Simulation summary

CaLa2ScTe4 [P2/m] was studied in r2SCAN+rVV10, where its electronic DOS at the Fermi energy equals 0.59 per eV per atom.

Within r²SCAN, BaPd6Ga4 [P-6m2] is found to have an electronic DOS at the Fermi energy of 0.41 per eV per atom.

Sr2PdAuAs2 [P-6m2] was studied in r²SCAN, where its electronic DOS at the Fermi energy equals 0.19 per eV per atom.

Within r²SCAN, MgPd3Sn2 [C2/m] is found to have an electronic DOS at the Fermi energy of 0.28 per eV per atom.

Within r2SCAN+rVV10, BaAg2BiSb [P4/nmm] is found to have an electronic DOS at the Fermi energy of 0.27 per eV per atom.

Within r²SCAN, NbMo [P4/nmm] is found to have an electronic DOS at the Fermi energy of 0.57 per eV per atom.

TaNiPd2 [I4/mmm] was studied in r²SCAN, where its electronic DOS at the Fermi energy equals 0.37 per eV per atom.

Y8SbP3Te4 [R-3m] was studied in r2SCAN+rVV10, where its electronic DOS at the Fermi energy equals 0.35 per eV per atom.